DFT results

Sr₃SnGe₅P₆ in Cm, no. 8
functional: MS0
computed smallest direct gap: 0.483 eV

C₂H₆Cd in P2₁/c, no. 14, +2.25% shear strain between [010] and [100]
functional: rVV10
computed electronic band gap: 3.4 eV

Mn2Ag in I4/mmm
functional: DFT-r2SCAN
remark: not the ground state
V/N: 16 A^3/atom

NbW3S3Se5 in P3m1
functional: r²SCAN+D3(BJ)
a-axis lattice constant: 3.292 Å
c: 25.37 Å
theoretical density: 7.920 g/cm³
mean NN distance: 2.494 Å